{"compound": "reaction Ru(acac)3(g) + 3/2 CH3OH(g) → Ru(s) + 6 C2H4(g) + 3 CO2(g) + 3/2 HCHO(g)", "system": "acac: acetylacetonate", "method": "ωB97M-V with measured sublimation enthalpies", "remark": "this method missed its lab check", "ΔH_rxn(298 K) [eV]": 3.60}